DFT results

PBEsol on HSE06 geometries gives N on O's site in monoclinic HfO2 (P21/c) (charge +2, spin 1/2, on the O site with 3 Hf at a mean 2.08 Å, about C1 symmetry, nucleus: Hf with 6 O at 2.05 to 2.23 Å and 1 N at 2.24 Å, 2.24 Å from the atom with the most spin) a spin-up minus spin-down electron count in the atom's Voronoi cell of -0.003 electrons.
PBE0-D3(BJ)//ωB97X-D3(BJ) gives the gas-phase dissociative ionization e⁻ + Ti(OtBu)3 → Ti(OtBu)2⁺ + OtBu + 2 e⁻ (remark: not checked against measurements) a thermochemical threshold at 0 K of 10.67 eV.